Calculated properties

HSE12s gives the (100) HfTi2Si2 surface (P4/mbm) (10.3 Å film) (remark: doubtful: it includes the strain energy of another functional's geometry) a surface energy γ of 2.59 J m-2.
hybrid DFT (HSE06) gives the (11-20) surface of K2CuCoH6 (P-3m1) (11.1 Å film) a surface energy γ of 0.36 J m-2.
hybrid DFT (HSE06) predicts that the (100) ordered Na0.8Li0.2I surface (Immm) (6.7 Å film) has a surface energy γ of 0.22 J m-2.
DFT (PBEsol) predicts that the (10-10) Y2Ir3Ga surface (P63/mmc) (14.2 Å film) has a surface energy γ of 2.13 J m-2.